crystal; space group; system; theory; remark; surface energy [J/m²]
magnesium silicide Mg3Si2; P4_32_12; (100) surface plane, 7.8 Å film; r2SCAN meta-GGA; -; 0.7
TiCoAl; Cmcm; (001) surface, 4.0 Å film; HSE06 hybrid DFT; doubtful: it includes the strain energy of another functional's geometry; 2.2
La2Sc2Sb2P; I4/mmm; (100) surface plane, 7.2 Å film; r2SCAN+SOC; doubtful: it includes the strain energy of another functional's geometry; 0.8
W-Ni compound W6Ni7; R-3m; (10-11) surface plane, 8.0 Å film; SevenNet-0 (machine-learned potential); -; 3.1
Ba2SrS3; Immm; (100) surface, 11.0 Å film; r2SCAN+D4; doubtful: it includes the strain energy of another functional's geometry; 0.9
indium monobismuthide; P4/nmm; (100) surface plane, 4.9 Å film; DFT (PBEsol); -; 0.4
Hf-Ti-Pd-Cu compound HfTiPdCu; P4mm; (110) surface plane, 6.8 Å film; DFT (PBEsol); -; 1.9
Mn-Rh-Pd compound Mn6Rh5Pd; Cmmm; (010) surface plane, 19.1 Å film; MACE-MPA-0 (machine-learned potential); -; 1.8
nickel silicide Ni3Si4; C2/m; (010) surface plane, 3.6 Å film; PET-OMat-S (machine-learned potential); -; 1.4
calcium titanium tin oxide Ca2Ti2SnO8; C2/m; (100) surface plane, 10.4 Å film; rigid-ion Morse (force field); -; 0.9
Cd6S2Se3Te; P31m; (10-10) surface plane, 12.9 Å film; r2SCAN meta-GGA; -; 0.4
lanthanum nickel germanide La3Ni3Ge2; Cmcm; (010) surface plane, 10.3 Å film; HSE06 hybrid DFT; doubtful: it includes the strain energy of another functional's geometry; 0.8